Al1 Ni1 [Pm-3m], freestanding 0.72 nm (100) film, 5 atomic layers thick, Al-terminated top and bottom, current in the [010] direction at 300 K, site-projected within atomic spheres by r2SCAN meta-GGA (remark: a slightly lower magnetic state may exist) -> ballistic conductance projected onto layer 1 from the top (Al), normalised to the total 8.8 %, ballistic conductance projected onto layer 2 from the top (Ni), normalised to the total 39.5 %, ballistic conductance projected onto layer 3 from the top (Al), normalised to the total 3.5 %
Ta [Im-3m], free-standing 3.98 nm thick (110) film, 17 atomic layers, 300 K, current along [1-1-1], by projection on atomic spheres by r2SCAN meta-GGA -> relative contribution of atomic layer 7 from the top to the ballistic conductance 6.2 %, relative contribution of atomic layer 8 from the top to the ballistic conductance 6.2 %, relative contribution of atomic layer 9 from the top to the ballistic conductance 6.1 %
N1 Ta1 [P-6m2], freestanding 0.44 nm (11-20) film, 3 monolayers, 300 K, transport along [0001], projected onto atomic spheres by r2SCAN meta-GGA (remark: magnetic here, unlike the bulk, perhaps spuriously) -> proportion of the total ballistic conductance G_bal on the Ta and N atoms of plane 1 from the top 35.0 %, proportion of the total ballistic conductance G_bal on the Ta and N atoms of plane 2 from the top 29.9 %
Co1 Si2 [Fm-3m], freestanding 1.23 nm (111) film, 12-atomic-layer slab, Si-terminated on both sides, unrelaxed spacing of 0.77 Å to the subsurface Co layer, ordered N adlayer (8.2 atoms/nm²) on the top surface, T = 300 K, transport along [10-1], projected onto atomic spheres by r2SCAN meta-GGA (remark: the adsorbed layer is unstable against desorbing as molecules) -> ballistic conductance projected onto layer 6 from the top (Si), normalised to the total 2.4 %, ballistic conductance projected onto layer 7 from the top (Si), normalised to the total 2.7 %, ballistic conductance projected onto layer 8 from the top (Co), normalised to the total 18.5 %, ballistic conductance projected onto layer 9 from the top (Si), normalised to the total 2.6 %, ballistic conductance projected onto layer 10 from the top (Si), normalised to the total 3.0 %, ballistic conductance projected onto layer 11 from the top (Co), normalised to the total 24.0 %
Ni1 Si1 [Pnma], freestanding 0.67 nm (010) film, 4 monolayers, 300 K, transport along [100], projected onto atomic spheres by r2SCAN meta-GGA -> proportion of the total ballistic conductance G_bal on the Ni and Si atoms of plane 1 from the top 29.3 %, proportion of the total ballistic conductance G_bal on the Ni and Si atoms of plane 2 from the top 20.7 %
Al1 Ru1 [Pm-3m], freestanding 1.81 nm (111) film, 21 atomic layers thick, Al-terminated top and bottom, current in the [10-1] direction at 300 K, site-projected within atomic spheres by r2SCAN meta-GGA -> ballistic conductance projected onto layer 1 from the top (Al), normalised to the total 1.1 %, ballistic conductance projected onto layer 2 from the top (Ru), normalised to the total 11.4 %, ballistic conductance projected onto layer 3 from the top (Al), normalised to the total 0.4 %, ballistic conductance projected onto layer 4 from the top (Ru), normalised to the total 8.3 %, ballistic conductance projected onto layer 5 from the top (Al), normalised to the total 0.3 %, ballistic conductance projected onto layer 6 from the top (Ru), normalised to the total 8.6 %
Al1 Rh1 [Pm-3m], freestanding 1.89 nm (110) film, 9 monolayers, 300 K, transport along [001], projected onto atomic spheres by r2SCAN meta-GGA -> proportion of the total ballistic conductance G_bal on the Al and Rh atoms of plane 1 from the top 18.1 %, proportion of the total ballistic conductance G_bal on the Al and Rh atoms of plane 2 from the top 11.0 %, proportion of the total ballistic conductance G_bal on the Al and Rh atoms of plane 3 from the top 8.9 %, proportion of the total ballistic conductance G_bal on the Al and Rh atoms of plane 4 from the top 7.9 %, proportion of the total ballistic conductance G_bal on the Al and Rh atoms of plane 5 from the top 8.1 %
Al3 Sc1 [Pm-3m], freestanding 0.71 nm (111) film, slab of 3 atomic layers, ordered F adlayer (3.5 atoms/nm²) on the top surface, 300 K, transport along [10-1], projected onto atomic spheres by r2SCAN meta-GGA -> proportion of the total ballistic conductance G_bal in the fluorine adlayer 1.2 %, proportion of the total ballistic conductance G_bal on the Al and Sc atoms of plane 1 from the top 28.1 %, proportion of the total ballistic conductance G_bal on the Al and Sc atoms of plane 2 from the top 39.2 %, proportion of the total ballistic conductance G_bal on the Al and Sc atoms of plane 3 from the top 31.5 %
Si2 Ti1 [Fddd], freestanding 0.62 nm (010) film, with a the shortest axis and c the longest, 9 atomic layers, both faces Si-terminated and cut 0.72 Å above the next Ti layer, with 4.9 Cl atoms/nm² adsorbed in an ordered layer on the top face, 300 K, current along [100], by projection on atomic spheres by r2SCAN meta-GGA -> ballistic conductance projected onto layer 6 from the top (Si), normalised to the total 3.0 %, ballistic conductance projected onto layer 7 from the top (Si), normalised to the total 2.7 %, ballistic conductance projected onto layer 8 from the top (Ti), normalised to the total 33.3 %, ballistic conductance projected onto layer 9 from the top (Si), normalised to the total 4.4 %
Al1 Pt1 [P213], freestanding 0.84 nm (111) film, 12-atomic-layer film with inequivalent surfaces, Pt termination on top, cleaved 0.87 Å above the next Al plane, at 300 K, current parallel to [10-1], atomic-sphere projection by r2SCAN meta-GGA -> ballistic conductance projected onto layer 7 from the top (Pt), normalised to the total 17.4 %, ballistic conductance projected onto layer 8 from the top (Al), normalised to the total 0.9 %, ballistic conductance projected onto layer 9 from the top (Pt), normalised to the total 7.4 %, ballistic conductance projected onto layer 10 from the top (Al), normalised to the total 3.6 %, ballistic conductance projected onto layer 11 from the top (Pt), normalised to the total 22.2 %, ballistic conductance projected onto layer 12 from the top (Al), normalised to the total 2.3 %
Ir [Fm-3m], freestanding 0.41 nm (110) film, 3 monolayers, 300 K, transport along [1-10], projected onto atomic spheres by r2SCAN meta-GGA -> relative contribution of atomic layer 1 from the top to the ballistic conductance 33.1 %, relative contribution of atomic layer 2 from the top to the ballistic conductance 33.9 %
NbAs [I41md], free-standing 0.96 nm diameter [110] nanowire, 20 atoms per repeat, as Nb10As10, 300 K, current along the wire, by projection on atomic spheres by r2SCAN meta-GGA (remark: partly reconstructed from the ideal cut) -> fraction of the ballistic conductance carried by undercoordinated atoms 80.0 %
CuAl2 [I4/mcm], free-standing 3.11 nm thick (110) film, 29 atomic layers, both faces Al-terminated and cut 1.35 Å above the next Al layer, 300 K, current along [001], by projection on atomic spheres by r2SCAN meta-GGA -> ballistic conductance projected onto layer 19 from the top (Cu), normalised to the total 7.8 %, ballistic conductance projected onto layer 20 from the top (Al), normalised to the total 1.5 %, ballistic conductance projected onto layer 21 from the top (Al), normalised to the total 3.1 %, ballistic conductance projected onto layer 22 from the top (Al), normalised to the total 1.5 %, ballistic conductance projected onto layer 23 from the top (Cu), normalised to the total 7.6 %, ballistic conductance projected onto layer 24 from the top (Al), normalised to the total 1.6 %
Ru1 Si1 [Pm-3m], freestanding 1.24 nm (110) film, 6 monolayers, 300 K, transport along [001], projected onto atomic spheres by r2SCAN meta-GGA -> proportion of the total ballistic conductance G_bal on the Ru and Si atoms of plane 1 from the top 26.2 %, proportion of the total ballistic conductance G_bal on the Ru and Si atoms of plane 2 from the top 11.6 %, proportion of the total ballistic conductance G_bal on the Ru and Si atoms of plane 3 from the top 12.1 %
Mo [Im-3m], freestanding nanowire (growth direction [111], diameter 1.18 nm), 19 atoms/cell, 300 K, I ∥ wire axis, site-projected within atomic spheres by r2SCAN meta-GGA -> fraction of the ballistic conductance carried by undercoordinated atoms 80.0 %
Ru [P63/mmc], free-standing 1.88 nm thick (10-10) film, 16 atomic layers, both faces Ru-terminated and cut 0.78 Å above the next layer, 300 K, current along [1-210], by projection on atomic spheres by r2SCAN meta-GGA (remark: magnetic here, unlike the bulk, perhaps spuriously; functionals differ widely on its moments) -> relative contribution of atomic layer 7 from the top to the ballistic conductance 5.5 %, relative contribution of atomic layer 8 from the top to the ballistic conductance 5.1 %